Simulation summary

We ran N12 on Mg₃AsCl₃ (Pm3̄m, No. 221) and found that its lowest optical phonon frequency at Γ (imaginary shown as negative) is 44.41 1/cm, its orientationally averaged electronic relative permittivity ε_r,∞ is 4.586, its long-wavelength refractive index n_∞ averaged over polarisation directions is 2.142 and its Δn (n_e − n_o) is 0.000.

We ran HSE06 on MoTiN (P4/nmm, No. 129) (on the lattice of HfMoN) and found that its lowest optical phonon frequency at Γ (imaginary shown as negative) is 136.2 1/cm.

We ran HISS on AuLaO (P4/nmm, No. 129) and found that its lowest optical phonon frequency at Γ (imaginary shown as negative) is 46.75 1/cm.

When Cu₃AsS₄ (P4̄3m, No. 215) is calculated with LDA, the lowest optical phonon frequency at Γ (imaginary shown as negative) is 79.46 1/cm.

We ran PBEsol on ZnBa₂H₆ (P3̄m1, No. 164) (-1.2% biaxial strain in the (0001) plane) and found that its lowest optical phonon frequency at Γ (imaginary shown as negative) is 100.4 1/cm, its orientationally averaged electronic relative permittivity ε_r,∞ is 6.345, its long-wavelength refractive index n_∞ averaged over polarisation directions is 2.519 and its Δn (n_e − n_o) is -0.077.

We ran PBEsol on Sc₃S₂ (R3̄m, No. 166) (+6.75% shear strain between [11-20] and [0001]) and found that its lowest optical phonon frequency at Γ (imaginary shown as negative) is 109.4 1/cm.

We ran rev-vdW-DF2 on barium triselenide (Cmcm, No. 63) and found that its lowest optical phonon frequency at Γ (imaginary shown as negative) is 43.46 1/cm.

We ran PBEsol on Sc2Ni3Pt (R-3m) and found that its lowest optical phonon frequency at Γ (imaginary shown as negative) is 72.49 1/cm.